* Fm-3m Au(100) on Cmcm Sr2Ta2O7(010), fit 2: r2SCAN+rVV10 (remark: this method failed a lab check: work of separation) work of interfacial separation 0.656 J/m^2
* cubic InP(111)B with a trigonal MgI2(0001) overlayer: r2SCAN+rVV10 work of interfacial separation 0.253 J/m^2, minimum interfacial distance 3.50 Å, interface dipole potential -0.576 eV
* SiH on SbI3: r2SCAN+rVV10 E_bind 7.11 meV/Å^2, interlayer distance d 2.90 Å, interface dipole energy 0.0108 eV
* InB3O6 (Ibam): DFT-r2SCAN formation energy from the elements -2.32 eV/atom
* bilayer with MgCl2 on top of HfS3: r2SCAN+rVV10 E_bind 11.5 meV/Å^2, interlayer distance d 3.55 Å, interface dipole energy -0.0296 eV
* monoclinic ZrSe3(001) with a cubic HfN(100) overlayer: r2SCAN+rVV10 (remark: this method failed a lab check: work of separation) work of interfacial separation 1.75 J/m^2
* TiNbC2 (R-3m): DFT-r2SCAN work of adhesion to the (10−10) face of GaN calculated with the r²SCAN meta-GGA 0.94 J/m^2
* chromium disilicide (CrSi2) (I4/mmm): DFT-r2SCAN rigidity modulus 191 GPa, Young's modulus of elasticity 442 GPa [experiment: CrSi2 (P6222): shear modulus = 147 GPa, Young's modulus = 347 GPa]
* ScZr2In (I4/mmm): r2SCAN+rVV10 work of adhesion Wad on MgO(001) (r2SCAN+rVV10) 2.22 J/m^2
* rhombohedral MgAl2Se4(0001)/cubic BP(110) heterointerface: r2SCAN+rVV10 with HSE06 band edges ΔEv (MgAl2Se4 relative to BP) 0.532 eV, ΔEc (MgAl2Se4 relative to BP) 0.540 eV
* β-(AlxGa1−x)2O3 (x = 0.125)/β-AlGaO3 on β-Al0.25Ga1.75O3(−201): a dielectric-dependent hybrid + SOC (remark: this method failed a lab check: barrier for holes) ΔEv (β-Al0.25Ga1.75O3 relative to β-AlGaO3) 0.126 eV
* Fm-3m Pt(100) on P21/c HfO2(10-1): r2SCAN+rVV10 minimum interfacial distance 1.97 Å, interface dipole potential 0.860 eV